According to DFT (PBEsol), Na2Ho3F11 (space group P1) has a calculated density of 5.76 g cm⁻³.

According to r2SCAN+U, BaNaO4V (space group P3) has a calculated density of 4.23 g cm⁻³ and a formation energy with respect to competing phases of 18 meV per atom.

At the DFT (PBE) level, BaNdO6V2 (space group P4/mmm) shows a calculated density of 6.62 g cm⁻³, a formation energy with respect to competing phases of 41 meV per atom and a N(EF) of 0.33 per eV per atom.

According to DFT (r2SCAN), Co2O6SbTl (space group P63/m) (no spin) has a calculated density of 6.09 g cm⁻³ and a cohesive energy (E_coh) of 4.45 eV/atom.

At the r2SCAN+U+rVV10 level, CrF6Rb3 (space group Fm-3m) shows a calculated density of 3.89 g cm⁻³ and a formation energy with respect to competing phases of 14 meV per atom.

At the DFT (r2SCAN) level, Heusler Co2TiAl (space group Fm-3m) shows a calculated density of 6.49 g cm⁻³, a formation energy with respect to competing phases of -85 meV per atom, a cohesive energy (E_coh) of 5.04 eV/atom and a N(EF) of 0.25 per eV per atom.

According to r2SCAN+U, FeNaO2 (space group I-4m2) has a calculated density of 2.85 g cm⁻³ and a formation energy with respect to competing phases of 92 meV per atom. Measurements on FeNaO2 (phase not stated) find a density of 4.05 g/cm³.

According to DFT (r2SCAN), AlCaIr3Y (space group P-6m2) has a calculated density of 11.44 g cm⁻³, a formation energy with respect to competing phases of -3 meV per atom and a N(EF) of 0.81 per eV per atom.

At the DFT (r2SCAN) level, C4RhSc2Zr (space group Immm) (no spin) shows a calculated density of 5.86 g cm⁻³, a cohesive energy (E_coh) of 6.80 eV/atom and a N(EF) of 0.242 per eV per atom.

According to r2SCAN+U, Fe3O8P2 (space group P21/c) has a calculated density of 3.53 g cm⁻³ and a formation energy with respect to competing phases of 17 meV per atom. As measured, Fe3O8P2 (P21/c) has a density of 3.94 g/cm³ (sarcopside, calculated from X-ray cell).

According to DFT (r2SCAN), GaInMgO4 (space group R3m) has a calculated density of 5.58 g cm⁻³, a formation energy with respect to competing phases of 27 meV per atom and a cohesive energy (E_coh) of 4.87 eV/atom.

At the PBE+U level, NiO3Pb (space group Pnma) shows a calculated density of 8.66 g cm⁻³.

At the r2SCAN+U level, Fe2NiO4 (space group R3m) shows a calculated density of 5.25 g cm⁻³ and a formation energy with respect to competing phases of 66 meV per atom. In the lab, Fe2NiO4 (spinel, Fd-3m) shows a density of 5.38 g/cm³ (X-ray density).

According to DFT (PBE), Au3I7Rb4 (space group R3m) has a calculated density of 3.05 g cm⁻³, a formation energy with respect to competing phases of 47 meV per atom and a cohesive energy (E_coh) of 2.39 eV/atom.

At the r2SCAN+rVV10 level, NaC9 (space group Cmmm) shows a calculated density of 2.05 g cm⁻³, a formation energy with respect to competing phases of 16 meV per atom, a cohesive energy (E_coh) of 7.04 eV/atom and a N(EF) of 0.19 per eV per atom.

At the DFT (r2SCAN) level, hexagonal La2O3 (space group P-3m1) shows a calculated density of 6.58 g cm⁻³. Experimentally, it has a density of 6.51 g/cm³ (hexagonal, X-ray).

At the r2SCAN+U level, FeO5Tl2 (space group C2/c) shows a calculated density of 9.03 g cm⁻³ and a formation energy with respect to competing phases of 113 meV per atom.

According to DFT (r2SCAN), Mo2Si3Zr3 (space group P63/mcm) has a calculated density of 6.72 g cm⁻³, a cohesive energy (E_coh) of 6.04 eV/atom and a N(EF) of 0.376 per eV per atom.

At the r2SCAN+rVV10 level, BrI4Ta (space group P-1) shows a calculated density of 5.66 g cm⁻³, a formation energy with respect to competing phases of 11 meV per atom and a cohesive energy (E_coh) of 3.23 eV/atom.

At the r2SCAN+rVV10 level, SSeTa (space group R3m) shows a calculated density of 7.74 g cm⁻³, a formation energy with respect to competing phases of 1 meV per atom and a N(EF) of 0.52 per eV per atom.

At the DFT (r2SCAN) level, Li2Mn6Na3P6 (space group Cmm2) shows a calculated density of 3.16 g cm⁻³, a formation energy with respect to competing phases of 47 meV per atom, a cohesive energy (E_coh) of 3.38 eV/atom and a N(EF) of 0.26 per eV per atom.

At the DFT (r2SCAN) level, ClCu3S (space group Pm-3m) shows a calculated density of 5.03 g cm⁻³ and a cohesive energy (E_coh) of 3.35 eV/atom.

According to r2SCAN+rVV10, NTeTh (space group P4/nmm) has a calculated density of 9.26 g cm⁻³, a formation energy with respect to competing phases of 165 meV per atom, a cohesive energy (E_coh) of 6.18 eV/atom and a N(EF) of 0.49 per eV per atom.

According to r2SCAN+rVV10, CuSc2Se4 (space group Fd-3m) has a calculated density of 4.90 g cm⁻³, a formation energy with respect to competing phases of 48 meV per atom, a cohesive energy (E_coh) of 4.75 eV/atom and a N(EF) of 0.37 per eV per atom.